Calculated properties

r2SCAN run on orthorhombic Ni2MnIrO8 in #65 finished: mean spins with what they induce (Ni) = 1.71 μB, mean spins with what they induce (Mn) = 2.1 μB
r2SCAN+U run on monoclinic MgMnO2 in #11 finished: formation energy = -2.5 eV per atom
r2SCAN run on orthorhombic platinum diarsenide (PtAs2) in #58 finished: absorption of a small sphere in water (400 to 700 nm) = 7.2 μm²/μm³, absorption of a small sphere in water (700 to 1350 nm) = 1.5 μm²/μm³
r2SCAN run on hexagonal Al2C in #194 finished: bulk over shear modulus = 1.29, longitudinal sound speed = 9.79 km/s, transverse sound speed = 6.05 km/s, mean sound speed = 6.67 km/s, Debye temperature = 842 K, minimum lattice thermal conductivity = 2.2 W/(m K)
r2SCAN run on tetragonal BaNi2In2 in #129 finished: states at the Fermi level per eV per atom of its element (Ba 5d) = 0.53, states at the Fermi level per eV per atom of its element (Ni 3d) = 0.67, states at the Fermi level per eV per atom of its element (In 5s) = 0.064, states at the Fermi level per eV per atom of its element (In 5p) = 0.59
r2SCAN run on tetragonal Y2Ir4ZnSn3 in #115 finished: permittivity at 633 nm (ε1) = 0.95, permittivity at 633 nm (ε2) = 18
r2SCAN+rVV10 run on rhombohedral FrRbBr2 in #166 finished: field gradient Vzz (Br) = 0.036 ×10²¹ V/m², field gradient's asymmetry (Br) = 0.00, quadrupole coupling size (Br) = 0.272 MHz, highest NQR line (Br) = 0.136 MHz
r2SCAN+U run on monoclinic Li4FeW3O12 in #3 finished: formation energy = -2.2 eV per atom